Simulation summary

Crystal & Space group & Case & Functional & Distance between the Al-As neighbours that the load stretches most (at 0% shear strain) [Å] & Distance between the Al-As neighbours that the load stretches most (at 1.4% shear strain) [Å] & Distance between the Al-As neighbours that the load stretches most (at 3.5% shear strain) [Å] & Distance between the Al-As neighbours that the load stretches most (at 7% shear strain) [Å] & Distance between the Al-As neighbours that the load stretches most (at 10.5% shear strain) [Å] & Distance between the Al-As neighbours that the load stretches most (at 14% shear strain) [Å] \\
\hline
AlAs & F-43m & sheared along [11-2] on (111) with all other stress components relaxed to a constant 2 GPa hydrostatic tension, stress and strain in excess of their hydrostatic values & r2SCAN & 2.480 & 2.481 & 2.481 & 2.485 & 2.489 & 2.495 \\